DFT results

TaSi₂ in P6₂22, Clᵢ diffusion by RPBE on rescaled r²SCAN geometries (remark: not checked against measurements) => migration barrier for 3D diffusion without ZPE correction 0.82 eV, Em for 3D diffusion (incl. r2SCAN ZPE) 0.79 eV
RhSi in Pnma, C migration by the interstitial mechanism by r2SCAN (remark: not checked against measurements) => migration barrier for 3D diffusion without ZPE correction 1.26 eV, activation barrier for 3D migration including zero-point vibrational energy 1.24 eV
Ti₅Si₃ in P6₃/mcm, Clᵢ diffusion by RPBE on rescaled r²SCAN geometries (remark: not checked against measurements) => migration barrier for 3D diffusion without ZPE correction 6.06 eV, Em for 3D diffusion (incl. r2SCAN ZPE) 6.04 eV
RhAl in Pm-3m, Brᵢ diffusion by r2SCAN (remark: not checked against measurements; the small cell strains the interstitial, raising its energy; the small cell strains the saddle, raising its energy) => migration barrier for 3D diffusion without ZPE correction 0.70 eV, activation barrier for 3D migration including zero-point vibrational energy 0.69 eV
TiSi₂ in Cmcm, Iᵢ diffusion, in its equilibrium configuration I kicks out a host Si atom and occupies its site by r2SCAN (remark: not checked against measurements; the lowest interstitial has a host atom off its site, which may take a high barrier to reach; the small cell strains the interstitial, raising its energy; the small cell strains the saddle, raising its energy; a lower path may have been missed; reaching this path from the most stable site may cost more) => migration barrier for 3D diffusion without ZPE correction 3.32 eV, activation barrier for 3D migration including zero-point vibrational energy 3.32 eV
IrAl in Pm-3m, Ar migration by the interstitial mechanism by RPBE on rescaled r²SCAN geometries (remark: not checked against measurements; the real crystal is probably full of vacancies, unlike this ideal one; the small cell strains the interstitial, raising its energy; the small cell strains the saddle, raising its energy) => migration barrier for 3D diffusion without ZPE correction 0.31 eV, Em for 3D diffusion (incl. r2SCAN ZPE) 0.30 eV
Mo2C in Pbcn, N migration by the interstitial mechanism, at rest N takes a site of C and pushes that atom out by r2SCAN (remark: not checked against measurements; the lowest interstitial has a host atom off its site, which may take a high barrier to reach; in the undisturbed crystal it would dissolve less, bind to vacancies more strongly and perhaps move faster; reaching this path from the most stable site may cost more) => migration barrier for 3D diffusion without ZPE correction 2.43 eV, activation barrier for 3D migration including zero-point vibrational energy 2.45 eV
IrSi in Pnma, Iᵢ diffusion, in its equilibrium configuration I kicks out a host Si atom and occupies its site by PBEsol on rescaled r²SCAN geometries (remark: not checked against measurements; the lowest interstitial has a host atom off its site, which may take a high barrier to reach; the small cell strains the interstitial, raising its energy; the small cell strains the saddle, raising its energy; a lower path may have been missed; reaching this path from the most stable site may cost more) => migration barrier for 3D diffusion without ZPE correction 2.74 eV, Em for 3D diffusion (incl. r2SCAN ZPE) 2.73 eV
IrO₂ in P4₂/mnm, Sᵢ diffusion, in its equilibrium configuration S kicks out a host O atom and occupies its site by PBEsol on rescaled r²SCAN geometries (remark: not checked against measurements) => migration barrier for 3D diffusion without ZPE correction 2.27 eV, Em for 3D diffusion (incl. r2SCAN ZPE) 2.24 eV
Ti3SiC2 in P63/mmc, O migration by the interstitial mechanism, at rest O takes a site of C and pushes that atom out by RPBE on rescaled r²SCAN geometries (remark: not checked against measurements; the lowest interstitial has a host atom off its site, which may take a high barrier to reach; reaching this path from the most stable site may cost more) => migration barrier for 3D diffusion without ZPE correction 4.96 eV, Em for 3D diffusion (incl. r2SCAN ZPE) 4.97 eV
CoSi in P213, Cl migration by the interstitial mechanism by RPBE on rescaled r²SCAN geometries (remark: not checked against measurements; the small cell strains the interstitial, raising its energy; the small cell strains the saddle, raising its energy; an unconverged hop may be higher; a lower path may have been missed) => migration barrier for 3D diffusion without ZPE correction 0.57 eV, Em for 3D diffusion (incl. r2SCAN ZPE) 0.55 eV
W in Pm-3n, Heᵢ diffusion by r2SCAN (remark: not checked against measurements) => migration barrier for 3D diffusion without ZPE correction 0.12 eV, activation barrier for 3D migration including zero-point vibrational energy 0.09 eV